Computed values

| compound | symmetry | system | theory | remark | result |
|---|---|---|---|---|---|
| Nb3W | Fm-3m | Mo substituting for W, 1 in 8 | DFT-PBE | - | DOS within ~0.4 eV of E$_{F}$ 1.038 states/eV per atom |
| ZrOs | Pm-3m | Co-for-Os substitution, x_Co = 12.5% | DFT-PBE | doubtful | DOS within ~0.4 eV of E$_{F}$ 0.318 states/eV per atom |
| Re$_{2}$C | P6$_{3}$/mmc | - | optB88-vdW | - | DOS within ~0.4 eV of E$_{F}$ 0.269 states/eV per atom |
| Ni$_{3}$Fe$_{4}$Pd$_{2}$Co$_{3}$ | P321 | - | DFT-PBE | - | DOS within ~0.4 eV of E$_{F}$ 1.024 states/eV per atom; spin polarization near the Fermi level -66.46 %; maximum atom-resolved spin moment 2.769 μB; ΔH$_{mix}$ relative to NiFe$_{2}$Co (P-6m2) and NiPd$_{2}$Co (P-6m2) -24.65 meV/atom |
| BaAlGe | P-6m2 | under +2.25% of biaxial strain in the (0001) plane (on the ordered crystal's own axes) | DFT-PBE | - | DOS within ~0.4 eV of E$_{F}$ 0.551 states/eV per atom |
| ordered Hf$_{0.875}$Zr$_{0.125}$N | P-6m2 | C-for-N substitution (site 4 of 4), x_C = 12.5% | DFT-PBEsol | - | DOS within ~0.4 eV of E$_{F}$ 0.238 states/eV per atom |
| Hf$_{2}$ReIr | Fm-3m | - | DFT-PBEsol | - | DOS within ~0.4 eV of E$_{F}$ 0.237 states/eV per atom |
| Pd5CdAs | P4/mmm | neutral Cd-on-As antisite, 28-atom cell | DFT-PBEsol | - | DOS within ~0.4 eV of E$_{F}$ 0.503 states/eV per atom |